| formula | system | theory | remark | result |
|---|---|---|---|---|
| α-cristobalite SiO2(101) with 4.9 Q³ silanols/nm² | surface O atom (bonded to Si, and to Hf of the adsorbate; 0.3 Å below the adsorbate-free surface's top heavy atom) beside reacted Hf(OiPr)4 (turned into C12H29HfO4 (with H from the slab, on O)), coverage 0.61 × 10¹⁴ cm⁻² | r2SCAN ΔSCF on r2SCAN+rVV10 geometries | its lab check passed, but had no case like this; other products may be lower | O 1s binding energy (referenced to the vacuum level of the adsorbate-free surface, calibrated to one measured line) 535.96 eV; EB(O 1s) − EB(substrate O 1s) -2.01 eV; initial-state term of ΔEB(O 1s) relative to the substrate line -1.38 eV; final-state term of ΔEB(O 1s) relative to the substrate peak -0.63 eV |
| CNH2* → NH2* + C* on Al-terminated γ-TiAl(110) | - | rev-vdW-DF2 | this method missed its lab check | forward activation barrier from the adsorbed reactant 0.68 eV |